First-principles data

compound	space group	case	method	result
MgAs	F-43m	-	r²SCAN+rVV10	minimum plasma energy over polarizations 4.34 eV; flat-surface solar absorptance 40 %; plasmonic FOM (−Re ε/Im ε) at 633 nm 1.49; R at 633 nm 63 %; visible light transmittance of a film 10 nm thick 78 %; reflectivity difference ΔR between polarisations at λ = 633 nm 0 points
MgHf2N3	P-3m1	wavelength: 633, thickness: 10	PBEsol	minimum plasma energy over polarizations 2.46 eV; photon-energy span of the optically clear window above the lowest-lying plasmon mode 0.00 eV; R at 633 nm 34 %; plasmonic FOM (−Re ε/Im ε) at 633 nm 0.12; color coordinate L* 56; a* 14
monoclinic MoO2	P21/c	wavelength: 633, thickness: 10	PBEsol	minimum plasma energy over polarizations 2.00 eV; R at 633 nm 39 %; plasmonic FOM (−Re ε/Im ε) at 633 nm 0.07; color coordinate L* 56; a* 17; CIELAB yellow-blue coordinate b* 9
MgPd2Sn	Fm-3m	wavelength: 633, thickness: 10	PBEsol	minimum plasma energy over polarizations 7.38 eV; photon-energy span of the optically clear window above the lowest-lying plasmon mode 0.00 eV; R at 633 nm 54 %; plasmonic FOM (−Re ε/Im ε) at 633 nm 1.06; color coordinate L* 58; a* 32
Li2IrPt	Imm2	wavelength: 633, thickness: 10	r2SCAN	minimum plasma energy over polarizations 0.82 eV; R at 633 nm 57 %; plasmonic FOM (−Re ε/Im ε) at 633 nm 0.33; color coordinate L* 80; a* 0.00; CIELAB yellow-blue coordinate b* -1
NaMo2S4	C2/m	-	r2SCAN	minimum plasma energy over polarizations 0.31 eV; flat-surface solar absorptance 69 %; plasmonic FOM (−Re ε/Im ε) at 633 nm 0.00; R at 633 nm 31 %; visible light transmittance of a film 10 nm thick 49 %; reflectivity difference ΔR between polarisations at λ = 633 nm 14 points
MgPtSi	F-43m	wavelength: 633, thickness: 10	PBEsol	minimum plasma energy over polarizations 7.47 eV; intermediate principal plasma energy normalized to the largest 1; R at 633 nm 84 %; plasmonic FOM (−Re ε/Im ε) at 633 nm 2.94; color coordinate L* 89; a* -4
Re2O3NF2	Pmmm	-	r²SCAN+rVV10	minimum plasma energy over polarizations 1.83 eV; flat-surface solar absorptance 44 %; plasmonic FOM (−Re ε/Im ε) at 633 nm 3.83; R at 633 nm 59 %; visible light transmittance of a film 10 nm thick 83 %; reflectivity difference ΔR between polarisations at λ = 633 nm 88 points
MgCuSn	F-43m	-	r2SCAN	minimum plasma energy over polarizations 7.10 eV; flat-surface solar absorptance 32 %; plasmonic FOM (−Re ε/Im ε) at 633 nm 1.13; R at 633 nm 52 %; visible light transmittance of a film 10 nm thick 69 %; reflectivity difference ΔR between polarisations at λ = 633 nm 0 points
Ba2SrO2	P-3m1	-	r2SCAN	minimum plasma energy over polarizations 1.80 eV; flat-surface solar absorptance 62 %; visible light transmittance of a film 200 nm thick 5 %
ScZrP	Pnma	wavelength: 633, thickness: 10	PBEsol	minimum plasma energy over polarizations 1.86 eV; intermediate principal plasma energy normalized to the largest 0.94; R at 633 nm 48 %; plasmonic FOM (−Re ε/Im ε) at 633 nm 0.00; color coordinate L* 74; a* 1
SrCaN	R3m	-	r2SCAN	minimum plasma energy over polarizations 0.98 eV; flat-surface solar absorptance 69 %; plasmonic FOM (−Re ε/Im ε) at 633 nm 0.00; R at 633 nm 21 %; visible light transmittance of a film 10 nm thick 65 %
Ba2BiSnO6	Fm-3m	-	r2SCAN	minimum plasma energy over polarizations 2.89 eV; flat-surface solar absorptance 72 %; visible light transmittance of a film 200 nm thick 31 %
Cs5Ag2Cl4	P4/mmm	-	r2SCAN	minimum plasma energy over polarizations 0.01 eV; flat-surface solar absorptance 69 %; plasmonic FOM (−Re ε/Im ε) at 633 nm 0.00; R at 633 nm 19 %; visible light transmittance of a film 10 nm thick 92 %
D024 TiPt3	P63/mmc	wavelength: 633, thickness: 10	r2SCAN	minimum plasma energy over polarizations 1.52 eV; intermediate principal plasma energy normalized to the largest 0.79; R at 633 nm 60 %; plasmonic FOM (−Re ε/Im ε) at 633 nm 0.00; color coordinate L* 82; a* 1
umangite (Cu3Se2)	-	-	r²SCAN+rVV10	minimum plasma energy over polarizations 2.16 eV; intermediate principal plasma energy normalized to the largest 1
LiTiO2	I41/amd	-	r2SCAN	minimum plasma energy over polarizations 1.75 eV; flat-surface solar absorptance 44 %; visible light transmittance of a film 200 nm thick 1 %
LiCu3S8	R-3	-	r2SCAN	minimum plasma energy over polarizations 3.44 eV; flat-surface solar absorptance 54 %; plasmonic FOM (−Re ε/Im ε) at 633 nm 0.01; R at 633 nm 18 %; visible light transmittance of a film 10 nm thick 86 %; reflectivity difference ΔR between polarisations at λ = 633 nm 16 points
KTa3S6	P-62m	-	r2SCAN	minimum plasma energy over polarizations 0.13 eV; flat-surface solar absorptance 73 %; plasmonic FOM (−Re ε/Im ε) at 633 nm 0.00; R at 633 nm 21 %; visible light transmittance of a film 10 nm thick 79 %
Na2Ag2I	R-3m	-	r²SCAN+rVV10	minimum plasma energy over polarizations 0.58 eV; flat-surface solar absorptance 48 %; plasmonic FOM (−Re ε/Im ε) at 1550 nm 0.42; R at 1550 nm 52 %; reflectivity difference ΔR between polarisations at λ = 1550 nm 49 points
LiPbSb2	P-3m1	-	r2SCAN	minimum plasma energy over polarizations 8.85 eV; flat-surface solar absorptance 7 %; plasmonic FOM (−Re ε/Im ε) at 350 nm 3.38; R at 350 nm 82 %; visible light transmittance of a film 10 nm thick 32 %; reflectivity difference ΔR between polarisations at λ = 350 nm 7 points
ZrNiIn	P-62m	wavelength: 633, thickness: 10	r²SCAN+rVV10	minimum plasma energy over polarizations 0.70 eV; R at 633 nm 58 %; plasmonic FOM (−Re ε/Im ε) at 633 nm 0.00; color coordinate L* 80; a* 0.00; CIELAB yellow-blue coordinate b* 2
Ca2OsSiI	R3m	wavelength: 633, thickness: 10	r2SCAN	minimum plasma energy over polarizations 0.51 eV; photon-energy span of the optically clear window above the lowest-lying plasmon mode 0.10 eV; R at 633 nm 44 %; plasmonic FOM (−Re ε/Im ε) at 633 nm 0.00; color coordinate L* 67; a* 5
LiPdCd2	Fm-3m	wavelength: 633, thickness: 10	PBEsol	minimum plasma energy over polarizations 7.95 eV; intermediate principal plasma energy normalized to the largest 1; R at 633 nm 89 %; plasmonic FOM (−Re ε/Im ε) at 633 nm 4.17; color coordinate L* 89; a* 6